Simulation summary

- LaAg₂Zn (#63): r²SCAN unscreened Drude plasma frequency ħω_p 4.41 eV, minimum unscreened plasma energy over polarizations 4.35 eV, lowest-energy plasmon 10.17 eV, LSPR quality factor −ε′/ε″ (λ = 633 nm) 0.93, solar absorptance αs (opaque) 31 %, luminous transmittance of a 10 nm thick film 37 %
- Ti₂TaCo (#123): r²SCAN unscreened Drude plasma frequency ħω_p 4.20 eV, minimum unscreened plasma energy over polarizations 3.06 eV, lowest-energy plasmon 18.61 eV, LSPR quality factor −ε′/ε″ (λ = 633 nm) 0.02, solar absorptance αs (opaque) 40 %, luminous transmittance of a 10 nm thick film 21 %
- ZrSi₂ (#62): r²SCAN unscreened Drude plasma frequency ħω_p 2.43 eV, minimum unscreened plasma energy over polarizations 2.20 eV, lowest-energy plasmon 18.08 eV, solar absorptance αs (opaque) 45 %, luminous transmittance of a 10 nm thick film 19 %, width of the hyperbolic frequency range 0.00 eV
- La₂Rh₄PtGe₃ (#115): r²SCAN unscreened Drude plasma frequency ħω_p 3.19 eV, minimum unscreened plasma energy over polarizations 1.70 eV, lowest-energy plasmon 14.25 eV, LSPR quality factor −ε′/ε″ (λ = 633 nm) 0.19, solar absorptance αs (opaque) 42 %, luminous transmittance of a 10 nm thick film 28 %